Compound; Case; Theory; Remark; Lowest-energy removal cost among the sites examined, any ligands taken off the surface [eV]
AlN(10-10), with one NH2 on each top Al and one H on each top N, after adsorbing 4.3 HCl per nm²; removal of one surface atom as NH3(g), 0.93 nm² cell; rev-vdW-DF2//r²SCAN+rVV10; "not checked against measurements; an upper bound"; 0.83
rearranged form of amorphous Al2O3 with F, after replacing 0.9 O per nm² by 2 F each; removal of one surface atom as AlF3(g), 1.11 nm² cell; RPBE//r²SCAN+rVV10; "not checked against measurements; an upper bound; one patch of a glass that a learned potential made"; 3.06
β-Si3N4(0001) with 6.0 NH2 and 6.0 NH per nm², after replacing 6.0 NH2 per nm² by Br; removal of one surface atom as SiBr4(g), 1.50 nm² cell; HSE06//r²SCAN+rVV10; "not checked against measurements; an upper bound"; 7.08
originally adsorbate-free Si(111) in the (2×2) adatom/rest-atom reconstruction, with 15.6 H nm⁻² added by adsorption; removal of one surface atom as SiH2(g), 1.53 nm² cell; RPBE//r²SCAN+rVV10; "not checked against measurements; a rebuilt layer, which a real surface needn't reach; an upper bound"; 2.25
bare Al(110) following hydrogen adsorption, 8.9 × 10¹⁴ cm⁻² H added; removal of one surface atom as AlH(g), 0.90 nm² cell; RPBE//r²SCAN+rVV10; "not checked against measurements; a rebuilt layer, which a real surface needn't reach; an upper bound"; 2.42
rearranged form of fluorinated wurtzite ZnO(10-10), with F, after replacing 2.2 O per nm² by 2 F each; removal of one surface atom as ZnF2(g), 1.34 nm² cell; r²SCAN+rVV10; "not checked against measurements; a rebuilt layer, which a real surface needn't reach; an upper bound"; 3.22
Si0.5Ge0.5(100)-(2×1), with one Cl on each dimer atom, after adsorbing 13.1 O per nm²; removal of one surface atom as SiO(g), 1.23 nm² cell; HSE06//r²SCAN+rVV10; "not checked against measurements; a rebuilt layer, which a real surface needn't reach; an upper bound; one random arrangement of the alloy"; 5.05
Cl-covered InP(110) at a coverage of 16.3 Cl atoms/nm², starting from the clean surface; removal of one surface atom as PCl3(g), 1.47 nm² cell; rev-vdW-DF2//r²SCAN+rVV10; "not checked against measurements; a rebuilt layer, which a real surface needn't reach; an upper bound"; 0.68
initially bare (110)-oriented rutile TiO2 after a surface uptake of 3.5 × 10¹⁴ HF/cm²; removal of one surface atom as H2O(g), 1.15 nm² cell; RPBE//r²SCAN+rVV10; "not checked against measurements; a rebuilt layer, which a real surface needn't reach; an upper bound; sensitive to the slab's thickness"; 0.42
bare Cu(111) following fluorine adsorption, 6.1 × 10¹⁴ cm⁻² F added; removal of one surface atom as CuF2(g), 0.66 nm² cell; rev-vdW-DF2//r²SCAN+rVV10; "not checked against measurements; an upper bound"; 3.82
TiN(111), with a full layer of O in the places of the next N, after adsorbing 9.7 F per nm²; removal of one surface atom as TiF(g), 0.93 nm² cell; rev-vdW-DF2//r²SCAN+rVV10; "not checked against measurements; a rebuilt layer, which a real surface needn't reach; an upper bound"; 8.10
initially bare Ni(100), after adsorbing 12.5 N per nm²; removal of one surface atom as Ni(g), 0.96 nm² cell; RPBE//r²SCAN+rVV10; "not checked against measurements; a lower structure may exist; a rebuilt layer, which a real surface needn't reach; an upper bound; its electronic state is in doubt; the slab may be too thin"; 4.84
H-covered RuAl(110) at a coverage of 16.0 H atoms/nm², starting from the clean surface; removal of one surface atom as AlH3(g), 1.00 nm² cell; rev-vdW-DF2//r²SCAN+rVV10; "not checked against measurements; an upper bound; r2SCAN+rVV10's magnetism here may be an artefact"; 6.20
previously adsorbate-free (110) face of GaAs loaded with 8.9 HF per square nanometer; removal of one surface atom as GaF(g), 1.35 nm² cell; rev-vdW-DF2//r²SCAN+rVV10; "not checked against measurements; an upper bound"; 2.38
originally adsorbate-free bixbyite In2O3(111) following oxygen-to-chlorine exchange (6.8 O removed per nm², 2 Cl added per O removed); removal of one surface atom as InCl3(g), 1.78 nm² cell; rev-vdW-DF2//r²SCAN+rVV10; "not checked against measurements; a rebuilt layer, which a real surface needn't reach; an upper bound"; 1.12
rearranged bare monoclinic HfO2(001) after replacement of 5.7 O/nm² with 2 F each; removal of one surface atom as HfF4(g), 1.05 nm² cell; r²SCAN+rVV10; "not checked against measurements; an upper bound"; 4.99
Cl-covered NiAl(110) at a coverage of 1.1 Cl atoms/nm², starting from the clean surface; removal of one surface atom as Ni(g), 0.92 nm² cell; rev-vdW-DF2//r²SCAN+rVV10; "not checked against measurements; an upper bound"; 5.50
monolayer MoS2 with 5.7 × 10¹⁴ cm⁻² of adsorbed fluorine; removal of one surface atom as S2F(g), 1.40 nm² cell; r²SCAN+rVV10; "not checked against measurements; a rebuilt layer, which a real surface needn't reach; an upper bound; its electronic state is in doubt"; 0.06
Ir(111), with a quarter layer of O in fcc hollows (2×2), after adsorbing 15.7 Cl per nm²; removal of one surface atom as IrCl3(g), 1.02 nm² cell; rev-vdW-DF2//r²SCAN+rVV10; "not checked against measurements; a rebuilt layer, which a real surface needn't reach; an upper bound; r2SCAN+rVV10's magnetism here may be an artefact"; 2.67
Ge(111), with one H on each top Ge atom, after replacing 0.8 H per nm² by I; removal of one surface atom as GeI(g), 1.25 nm² cell; HSE06//r²SCAN+rVV10; "not checked against measurements; an upper bound"; 4.85
bare Mo(110) following hydrogen adsorption, 7.2 × 10¹⁴ cm⁻² H added; removal of one surface atom as Mo(g), 0.84 nm² cell; r²SCAN+rVV10; "not checked against measurements; an upper bound"; 7.66
initially bare Pt(111), after adsorbing 22.5 O per nm²; removal of one surface atom as PtO2(g), 0.80 nm² cell; r²SCAN+rVV10; "not checked against measurements; a rebuilt layer, which a real surface needn't reach; an upper bound"; 5.79
α-cristobalite SiO2(101) bearing 4.9 single silanols per nm², after substitution of 4.9 OH per nm² by Cl; removal of one surface atom as SiCl4(g), 1.63 nm² cell; r²SCAN+rVV10; "not checked against measurements; an upper bound"; 13.31
previously adsorbate-free (10-10) face of GaN loaded with 3.0 HF per square nanometer; removal of one surface atom as GaF3(g), 0.99 nm² cell; r²SCAN+rVV10; "not checked against measurements; an upper bound"; 7.03
rearranged form of bare C54-TiSi2(001), after adsorbing 15.3 H per nm²; removal of one surface atom as SiH4(g), 1.57 nm² cell; rev-vdW-DF2//r²SCAN+rVV10; "not checked against measurements; a rebuilt layer, which a real surface needn't reach; an upper bound"; 1.37
bare Au(100) following bromine adsorption, 17.8 × 10¹⁴ cm⁻² Br added; removal of one surface atom as AuBr2(g), 1.34 nm² cell; RPBE//r²SCAN+rVV10; "not checked against measurements; a rebuilt layer, which a real surface needn't reach; an upper bound"; -1.28
rearranged form of bare β-Ga2O3(010), after adsorbing 10.2 HBr per nm²; removal of one surface atom as H2O(g), 1.37 nm² cell; rev-vdW-DF2//r²SCAN+rVV10; "not checked against measurements; a rebuilt layer, which a real surface needn't reach; an upper bound"; 1.36
amorphous InGaZnO4 with OH (rearranged, 6.9 HCl adsorbed per nm²); removal of one surface atom as InCl3(g), 1.16 nm² cell; RPBE//r²SCAN+rVV10; "not checked against measurements; a rebuilt layer, which a real surface needn't reach; an upper bound; one patch of a glass that a learned potential made"; 1.37
4H-SiC(0001), with one H on each top Si atom, after replacing 12.2 H per nm² by F; removal of one surface atom as SiF4(g), 0.98 nm² cell; HSE06//r²SCAN+rVV10; "not checked against measurements; a rebuilt layer, which a real surface needn't reach; an upper bound; on the hexagonally stacked one of this polytype's two terraces"; 8.75
initially bare rutile SnO2(110), after adsorbing 1.6 HCl per nm²; removal of one surface atom as H2O(g), 1.29 nm² cell; HSE06//r²SCAN+rVV10; "not checked against measurements; an upper bound; sensitive to the slab's thickness"; 4.70
RuO2(110) from a bare start, with 7.7 O per nm² substituted, each by 2 Cl; removal of one surface atom as RuCl3(g), 1.18 nm² cell; RPBE//r²SCAN+rVV10; "not checked against measurements; a rebuilt layer, which a real surface needn't reach; an upper bound; its electronic state is in doubt"; 1.85
diamond (100) surface, initially bare with (2×1) symmetric dimers, with 4.0 × 10¹⁴ F atoms/cm² adsorbed; removal of one surface atom as CF(g), 1.01 nm² cell; HSE06//r²SCAN+rVV10; "not checked against measurements; an upper bound; r2SCAN+rVV10's magnetism here may be an artefact"; 8.57